Calculated properties

With r2SCAN, we obtain for an O atom (bonded to 1 In, 1 Ga and 1 Zn; to 2 In, 1 Ga and 1 Zn without the defect; 2.02 Å from the defect) at an O vacancy (charge +2; the missing O was bonded to 2 In, 1 Ga and 1 Zn; nearest metals In at 2.0 Å, Zn at 2.1 Å, Ga at 2.3 Å, In at 2.8 Å and In at 2.8 Å) in amorphous InGaZnO4 (cooled at 3 K/ps) (remark: not checked against measurements; a learned potential made the glass; includes a lasting rearrangement of the glass; without the cell's charged background, about 0.2 eV higher per unit of positive charge; with the core hole its sign may differ) an O 1s XPS binding energy shift (initial-state approximation) referenced to the mean of all O sites in the defect-free film of 0.09 eV and an initial-state O 1s core-level shift (CLS) from the same atom's binding energy in the pristine structure of 0.12 eV.

With r2SCAN, we obtain for an O atom (bonded to 2 In and 1 Ga; to 2 In, 1 Ga and 1 Zn without the defect; 3.05 Å from the defect) at interstitial H (charge +1; as a hydroxyl; nearest metals Ga at 2.5 Å, Ga at 2.6 Å, In at 2.9 Å, In at 3.3 Å and Zn at 3.5 Å) in amorphous mixed oxide of indium, gallium and zinc in the atomic proportions 1:3:2 (remark: not checked against measurements; a learned potential made the glass; without the cell's charged background, about 0.2 eV higher per unit of positive charge; with the core hole its sign may differ) an O 1s XPS binding energy shift (initial-state approximation) referenced to the mean of all O sites in the defect-free film of -0.08 eV and an initial-state O 1s core-level shift (CLS) from the same atom's binding energy in the pristine structure of -0.05 eV.

With r2SCAN, we obtain for an O atom (bonded to 3 In and 1 Ga; 3.23 Å from the defect) at an O vacancy (charge 0; the missing O was bonded to 1 In and 2 Ga; nearest metals Ga at 2.0 Å, In at 2.1 Å, Ga at 2.3 Å, In at 2.4 Å and In at 3.2 Å) in amorphous indium gallium oxide with an atomic In:Ga ratio of 2:1 (remark: not checked against measurements; a learned potential made the glass; with the core hole its sign may differ) an O 1s XPS binding energy shift (initial-state approximation) referenced to the mean of all O sites in the defect-free film of 0.24 eV and an initial-state O 1s core-level shift (CLS) from the same atom's binding energy in the pristine structure of 0.17 eV.

Calculations on an O atom (bonded to 1 Ga and 2 Zn; 4.00 Å from the defect) at an O vacancy holding one H (charge +1; as H on metal; the missing O was bonded to 4 Zn; nearest metals Zn at 1.8 Å, Zn at 2.0 Å, Zn at 2.5 Å, Zn at 3.0 Å and Ga at 3.0 Å) in amorphous gallium zinc oxide with an atomic Ga:Zn ratio of 1:2 with r2SCAN (remark: not checked against measurements; a learned potential made the glass; without the cell's charged background, about 0.2 eV higher per unit of positive charge; with the core hole its sign may differ) yield an O 1s XPS binding energy shift (initial-state approximation) referenced to the mean of all O sites in the defect-free film of -0.29 eV and an initial-state O 1s core-level shift (CLS) from the same atom's binding energy in the pristine structure of 0.09 eV.